crystal & space group & theory & plasma frequency ω$_{p}$ [eV] & rms band velocity at the Fermi level [×10⁵ m/s] & ρλ [×10⁻¹⁶ Ω m²] & min. plasma freq. [eV] & max. plasma freq. [eV] & ρλ product along the best axis [×10⁻¹⁶ Ω m²] \\
\hline
AgAuO$_{2}$ (silver gold oxide) & I4$_{1}$22 & DFT (r2SCAN) & 0.81 & 1.73 & 146 & 0.74 & 0.84 & 146 \\